First-principles data

## Ga4In2N4SbP in Cm
PET-OMat-S (machine-learned potential) results
B0: 89 GPa

## OsSrK2O6 in Fm-3m
SevenNet-l3i5+D3(BJ) (machine-learned potential) results
B0: 72 GPa

## Zn3Hg4CdS8 in P3m1
PBEsol results
B0: 64 GPa

## PbLa2SrO6 in R-3
SevenNet-l3i5 (machine-learned potential) results
B0: 72 GPa

## Cd2ZnBeSeTe3 in Amm2
PBEsol results
B0: 50 GPa

## Sn2CdFeSbAs3 in Cm
PET-OMat-S (machine-learned potential) results
remark: not the ground state
B0: 44 GPa

## Nb2WC3 in Cm
PBEsol results
B0: 321 GPa

## Ga2In2PSb3 in R3m
PBEsol results
B0: 52 GPa

## In6P3AsSb2 in P3m1
SG4 results
B0: 55 GPa

## Al2NiS4 in C2/m
rVV10 results
B0: 46 GPa

## SnSi5 in P3m1
GFN1-xTB (tight binding) results
B0: 76 GPa

## In5As3Sb2 in I-4m2
PBEsol results
B0: 50 GPa

## Ru2LaGeSi in I4mm
PBEsol results
B0: 134 GPa

## Na4ZnP2 in R-3m
PET-OMat-S (machine-learned potential) results
B0: 24 GPa

## CdZnZrY in I4/mmm
PBEsol results
B0: 84 GPa

## SnAl2O5 in Cmcm
PET-MAD-S 1.6+D3(BJ) (machine-learned potential) results
B0: 185 GPa